formula  space group  case  theory  remark  result
rock salt-type ZnO:Li,Sc (8.33% Li, 8.33% Sc, relative to all cations)  -  stress-free, one quasi-random Zn40Li4Sc4O48 cell  HSE06 on r2SCAN+rVV10 geometries  not checked against measurements  highest filled level relative to the wurtzite phase's (aligned at the anions) -0.09 eV; lowest empty level relative to the wurtzite phase's (aligned at the anions) 0.40 eV
Ti  P63/mmc  As on Ti's site at the I2 stacking fault on (0001)  PBEsol on r2SCAN geometries  not checked against measurements; the reference site may not be converged  segregation energy (on the site nearest the fault plane, negative if bound) -0.385 eV